First-principles data

Within rev-vdW-DF2, Al(CH3)3 adsorbed on Rh(211) with an Al precoverage of 5.6 nm⁻² (in-plane cell area 1.07 nm²) (remark: a pose with a barely broken bond is lower; an adsorbed state may be short-lived; it may split as it lands) is found to have a shortest bond from adsorbate Al to surface Rh of 2.45 Å, a shortest bond from adsorbate Al to surface Al of 2.76 Å, a shortest bond from adsorbate C to surface Rh of 2.26 Å and a longest Al-C bond length within the adsorbate of 2.13 Å.